Computed values

compound; space group; system; theory; remark; metastable (0/+) thermodynamic transition level above the valence band edge [eV]; metastable (-/0) thermodynamic transition level above the valence band edge [eV]
monoclinic HfO2; P21/c; Ba on Hf's site next to N on O's site; r²SCAN; "Ba_Hf–N_O(0) has rearranged away from the named sites; the host may rearrange around Ba_Hf–N_O(0)"; 1.14; 1.20